First-principles data

Compound & Symmetry & Case & Method & Remark & Result \\
\hline
(1 0 0)-oriented AuLa$_{2}$Rh$_{2}$ surface & P4/mbm & film thickness 7.4 Å & DFT-PBEsol & - & DOS within ~0.2 eV of E$_{F}$ 0.621 states/eV per atom \\
La$_{4}$PdPt$_{3}$Y$_{6}$ & P1 & - & PET-OMat-S (machine-learned potential) & - & v$_{t}$ (polycrystal) 1.769 km/s; Debye temperature (elastic) 192.2 K \\
CCr$_{3}$N$_{5}$Ti$_{3}$ & P3m1 & P replacing N (PN) (site 1 of 5), 1 out of 20 & PBEsol+DMFT & not the ground state & maximum long-time d-shell magnetic moment in the paramagnetic phase 2.817 Bohr magnetons; largest instantaneous d-shell magnetic moment 3.055 Bohr magnetons \\
CrPd$_{3}$ & Fmmm & neutral interstitial O (O$_\text{i}$), cell size N$_{atoms}$ = 32 & DFT-PBEsol & - & DOS within ~0.4 eV of E$_{F}$ 1.103 states/eV per atom; net magnetic moment of the simulation cell (spin only) 0.090 Bohr magnetons; maximum local spin moment 2.836 Bohr magnetons \\